DFT results

Zn3Al intermetallic (P4/mmm)
functional: r2SCAN
interband imaginary permittivity ε″ at 0.5 eV: 88
interband imaginary permittivity ε″ at 0.75 eV: 24
interband imaginary permittivity ε″ at 1 eV: 18
interband imaginary permittivity ε″ at 1.25 eV: 13
interband imaginary permittivity ε″ at 1.5 eV: 7.8
interband imaginary permittivity ε″ at 2 eV: 11

WC-type chromium monocarbide (P-6m2)
functional: r2SCAN
average atomic basin volume of chromium from Bader analysis: 7.7 Å3
average atomic basin volume of carbon from Bader analysis: 8.7 Å3

double perovskite Ca2LaNbO6
functional: r2SCAN
volume per atom: 14 Å^3/atom

Bi2CuIrO6 (bismuth copper iridium oxide) (P-1)
functional: r2SCAN+U
Cu-projected spin moment magnitude from a calculation with spin-orbit coupling: 0.54 Bohr magnetons
total ms (with SOC): 0.11 μB per formula unit

Cs4EuCl6 (cesium europium chloride) (R-3c)
functional: r2SCAN+rVV10
formation energy: -2.5 eV per atom

Br8Co2Sb (C2/m)
functional: r2SCAN+U+rVV10
density-of-states mass of conduction electrons: 4.4 m0
effective density of states in the conduction band at 300 K: 2.3e+20 per cm³
E(next same-spin CB) − E(lowest CB): 1.84 eV
hole mass: 5.0 m0
m*_DOS,h: 5.9 m0
hole effective density of states (Nv) at 300 K: 3.6e+20 per cm³

Pt2B (platinum boride) (Fddd)
functional: r2SCAN
bulk modulus: 245 GPa

NaCu3F6 (sodium copper fluoride) (Cmmm)
functional: r2SCAN+U
dNN(Cu–F): 1.90 Å
dNN(Na–F): 2.42 Å

Zr2PtCu intermetallic (P21/m)
functional: r2SCAN
C44: 77.6 GPa
C55: 28.6 GPa
C66: 83.6 GPa
C15: 37.2 GPa
C25: -10.5 GPa
C35: -8.2 GPa

HoNi4B (holmium nickel boride) (P6/mmm)
functional: r2SCAN
interband imaginary permittivity ε″ at 0.5 eV: 79
interband imaginary permittivity ε″ at 0.75 eV: 63
interband imaginary permittivity ε″ at 1 eV: 45
interband imaginary permittivity ε″ at 1.25 eV: 32
interband imaginary permittivity ε″ at 1.5 eV: 28
interband imaginary permittivity ε″ at 2 eV: 26

Ba2HfS4 (barium hafnium sulfide) (P21/m)
functional: r2SCAN+rVV10
dE_g/dP: -53.2 meV/GPa
calculated band gap volume deformation potential: 1.64 eV
calculated dE_g^dir/d ln V: 1.64 eV
bulk modulus under hydrostatic loading: 30.8 GPa

Tl2HgReCl8 (thallium mercury rhenium chloride) (P-1)
functional: r2SCAN+rVV10
CBM effective mass: 16.00 m0